Crystal	Space group	Method	Bulk modulus [GPa]
ThCr2Si2-type Ir2Si2Sm	-	DFT-r2SCAN	180
MgRuRhSb	F-43m	DFT-r2SCAN	176
Ge5Y2	Pmmn	DFT-r2SCAN	80
FeHf2Ir9	P4/mmm	DFT-r2SCAN	302
Mg3PtCu2	P-3m1	DFT-r2SCAN	94
B2 BeCu	-	DFT-r2SCAN	156
Hf2Pd9Sn	P4/mmm	DFT-r2SCAN	184
GaLaRh2Si	I4mm	DFT-r2SCAN	122